First-principles data

compound, symmetry, case, functional, remark, result
ordered GeSe1.5S0.5, Cm, mobile holes (h⁺), r²SCAN with spin–orbit coupling, -, Seebeck coefficient α for a doping density of 1e+18/cm³ at 600 K 736 uV/K; Seebeck coefficient α for a doping density of 1e+19/cm³ at 600 K 538 uV/K; Seebeck coefficient α for a doping density of 1e+20/cm³ at 600 K 341 uV/K; Seebeck coefficient α for a doping density of 1e+21/cm³ at 600 K 155 uV/K
Ba6Hf5S16, I4/mmm, mobile holes (h⁺), HSE06 with spin–orbit coupling, -, Seebeck coefficient α for a doping density of 1e+18/cm³ at 600 K 704 uV/K; Seebeck coefficient α for a doping density of 1e+19/cm³ at 600 K 506 uV/K; Seebeck coefficient α for a doping density of 1e+20/cm³ at 600 K 309 uV/K; Seebeck coefficient α for a doping density of 1e+21/cm³ at 600 K 114 uV/K
AgBHg2Se4, I-4, free carriers (electrons), r²SCAN with spin–orbit coupling, "The undoped crystal's own electrons and holes change the coefficient by 10 μV/K or more up to 10¹⁸ per cm³ at 600 K and up to 10¹⁹ at 900 K, and the second set's often at heavier doping and lower temperature too. Those values hang on the gap, and on giving electrons and holes the same relaxation time. r2SCAN usually makes a gap too narrow. HSE06 gives these bands a gap of 0.59 eV", Seebeck coefficient α for a doping density of 1e+18/cm³ at 600 K -108 uV/K; Seebeck coefficient α for a doping density of 1e+19/cm³ at 600 K -91 uV/K
Ga4Sb3As, I-42m, holes, r²SCAN with spin–orbit coupling, "The undoped crystal's own electrons and holes change the coefficient by 10 μV/K or more up to 10¹⁸ per cm³ at 600 K and up to 10¹⁹ at 900 K, and the second set's often at heavier doping and lower temperature too. Those values, of which some even have their sign reversed, hang on the gap, and on giving electrons and holes the same relaxation time. r2SCAN usually makes a gap too narrow. HSE06 gives these bands a gap of 0.73 eV", Seebeck coefficient α for a doping density of 1e+18/cm³ at 600 K 268 uV/K; Seebeck coefficient α for a doping density of 1e+19/cm³ at 600 K 300 uV/K; Seebeck coefficient α for a doping density of 1e+20/cm³ at 600 K 137 uV/K; Seebeck coefficient α for a doping density of 1e+21/cm³ at 600 K 55 uV/K